DFT results

According to a collision-limit estimate on ωB97M-V//PBE0-D3(BJ), the gas-phase reaction InH3(NHMe2) → InH3 + HNMe2 (remark: not checked against measurements) has a common logarithm of an upper bound on the high-pressure-limit rate constant in s⁻¹ at 200 °C of 7.3, a common logarithm of an upper bound on the high-pressure-limit rate constant in s⁻¹ at 300 °C of 8.9 and a common logarithm of an upper bound on the high-pressure-limit rate constant in s⁻¹ at 400 °C of 10.1. At the a collision-limit estimate on r2SCAN-D4//PBE0-D3(BJ) level, the gas-phase reaction TaMe3 → TaMe2 + Me (remark: not checked against measurements; a ground state's spin is unsure) shows a common logarithm of an upper bound on the high-pressure-limit rate constant in s⁻¹ at 200 °C of -15.6, a common logarithm of an upper bound on the high-pressure-limit rate constant in s⁻¹ at 300 °C of -9.9 and a common logarithm of an upper bound on the high-pressure-limit rate constant in s⁻¹ at 400 °C of -5.8. At the a collision-limit estimate on r2SCAN-D4//PBE0-D3(BJ) level, the gas-phase reaction Zn(SiCl3)Cl → ZnCl + SiCl3 (remark: not checked against measurements) shows a common logarithm of an upper bound on the high-pressure-limit rate constant in s⁻¹ at 200 °C of -12.1, a common logarithm of an upper bound on the high-pressure-limit rate constant in s⁻¹ at 300 °C of -6.7 and a common logarithm of an upper bound on the high-pressure-limit rate constant in s⁻¹ at 400 °C of -3.0. According to a collision-limit estimate on CCSD(T)//PBE0-D3(BJ), the gas-phase reaction CuCp(C2H4) → CuCp + C2H4 (remark: not checked against measurements) has a common logarithm of an upper bound on the high-pressure-limit rate constant in s⁻¹ at 200 °C of -4.2, a common logarithm of an upper bound on the high-pressure-limit rate constant in s⁻¹ at 300 °C of -0.5 and a common logarithm of an upper bound on the high-pressure-limit rate constant in s⁻¹ at 400 °C of 2.1. According to a collision-limit estimate on ωB97M-V//PBE0-D3(BJ), the gas-phase reaction Ti(C5Me5)Et3 → Ti(C5Me5)Et2 + Et (remark: not checked against measurements) has a common logarithm of an upper bound on the high-pressure-limit rate constant in s⁻¹ at 200 °C of -2.9, a common logarithm of an upper bound on the high-pressure-limit rate constant in s⁻¹ at 300 °C of 1.0 and a common logarithm of an upper bound on the high-pressure-limit rate constant in s⁻¹ at 400 °C of 3.7. At the a collision-limit estimate on ωB97M-V//PBE0-D3(BJ) level, the gas-phase reaction SnCl(NH2)3 → Sn(NH2)3 + Cl (remark: not checked against measurements) shows a common logarithm of an upper bound on the high-pressure-limit rate constant in s⁻¹ at 200 °C of -25.8, a common logarithm of an upper bound on the high-pressure-limit rate constant in s⁻¹ at 300 °C of -18.3 and a common logarithm of an upper bound on the high-pressure-limit rate constant in s⁻¹ at 400 °C of -13.1. According to a collision-limit estimate on CCSD(T)//PBE0-D3(BJ), the gas-phase reaction SnMe3(OiPr) → SnMe2(OiPr) + Me (remark: not checked against measurements) has a common logarithm of an upper bound on the high-pressure-limit rate constant in s⁻¹ at 200 °C of -13.5, a common logarithm of an upper bound on the high-pressure-limit rate constant in s⁻¹ at 300 °C of -7.9 and a common logarithm of an upper bound on the high-pressure-limit rate constant in s⁻¹ at 400 °C of -4.0. At the a collision-limit estimate on ωB97M-V//PBE0-D3(BJ) level, the gas-phase reaction Ru(acnac)3 → Ru(acnac)2 + acnac (acnac: 4-methylamino-3-penten-2-onato) (remark: not checked against measurements) shows a common logarithm of an upper bound on the high-pressure-limit rate constant in s⁻¹ at 200 °C of -13.6, a common logarithm of an upper bound on the high-pressure-limit rate constant in s⁻¹ at 300 °C of -7.4 and a common logarithm of an upper bound on the high-pressure-limit rate constant in s⁻¹ at 400 °C of -3.1.